DFT results

Formula & Space group & Case & Theory & Result \\
\hline
Ba2SrIn2As4 & C2/m & (001) biaxial strain, ε = +2.4% & GGA-PBEsol & E_strain 7.271 meV/atom; average in-plane stress (σxx + σyy)/2 (tensile > 0) 1.615 GPa \\
Mg2Ge3ZnS6 & P2/m & 3 GPa & r²SCAN & mean atomic volume 18 Å³/atom \\